DFT results

Within TM, Sn$_{2}$AgLa$_{8}$ (#12) (remark: doubtful: it includes the strain energy of another functional's geometry) is found to have a formation energy of -0.39 eV per atom. Within optPBE-vdW, VTi$_{2}$Si$_{2}$Ge (#65) (remark: doubtful: it includes the strain energy of another functional's geometry) is found to have a formation energy of -0.35 eV per atom. Ba2Ca7 (P-31m) was studied in r²SCAN, where its formation energy equals 0.04 eV per atom. TiHf$_{3}$Pb$_{4}$O$_{12}$ (#6) was studied in GGA-PBEsol, where its formation energy equals -2.52 eV per atom.